Calculations on AgCu2PS4(110)/MgGeP2(100) with r2SCAN+rVV10 with HSE06 band edges yield a valence band lineup (AgCu2PS4 measured from MgGeP2) of -0.33 eV and a conduction band lineup (AgCu2PS4 measured from MgGeP2) of 0.07 eV.

Calculations on R-3c GaF3(10-14) on Cmc21 Sr2Nb2O7(010) with r2SCAN+rVV10 with HSE06 band edges yield a valence band lineup (GaF3 measured from Sr2Nb2O7) of -2.46 eV and a conduction band lineup (GaF3 measured from Sr2Nb2O7) of 1.25 eV.